DFT results

1. NiAs/GaP(100) contact: r²SCAN interface energy per unit area 1.00 J m⁻²
2. Sr/AlSb(110) contact: r²SCAN interface energy per unit area -1.93 J m⁻²
3. Hf/GaP(100) contact: r²SCAN interface energy per unit area -1.46 J m⁻²
4. Mo/CdSe(0001) contact: r²SCAN interface energy per unit area 1.17 J m⁻²
5. Ba/Si(100) contact: r²SCAN interface energy per unit area -0.458 J m⁻²
6. Be/GaP(100) contact: r²SCAN interface energy per unit area 1.60 J m⁻²
7. ZrSi2/InAs(110) contact: r²SCAN interface energy per unit area 0.109 J m⁻²
8. Ir/AlP(001) contact: r²SCAN interface energy per unit area 0.680 J m⁻²
9. Ba/InAs(110) contact: r²SCAN interface energy per unit area -2.47 J m⁻²
10. C49-TiSi2 on InGaAs2(001): r²SCAN interface energy per unit area 0.437 J m⁻²
11. Os on Ge(001): r²SCAN interface energy per unit area 1.72 J m⁻²
12. Eu/InP(110) contact: r²SCAN interface energy per unit area -3.00 J m⁻²
13. Gd3Si5/In2AsP(110) contact: r²SCAN interface energy per unit area -0.189 J m⁻²
14. Pt2Si/SiGe(110) contact: r²SCAN interface energy per unit area 0.473 J m⁻²
15. Au on InAs(001): r²SCAN interface energy per unit area 0.463 J m⁻²
16. Pt2Ge/InGaAs2(110) contact: r²SCAN interface energy per unit area 0.445 J m⁻²
17. PdIn/BeTe(001) contact: r²SCAN interface energy per unit area 0.818 J m⁻²
18. NiSi2/GaP(100) contact: r²SCAN interface energy per unit area 0.370 J m⁻²
19. LaGe/Si(110) contact: r²SCAN interface energy per unit area 0.406 J m⁻²
20. In on SiGe(110): r²SCAN interface energy per unit area 0.480 J m⁻²
21. Ti2AlC/InGaAs2(001) contact: r²SCAN interface energy per unit area -0.0378 J m⁻²
22. α-FeSi2 on InAlP2(001): r²SCAN interface energy per unit area 1.80 J m⁻²
23. Cu on InGaAs2(110): r²SCAN interface energy per unit area 1.06 J m⁻²
24. Tb on InAs(001): r²SCAN interface energy per unit area -2.96 J m⁻²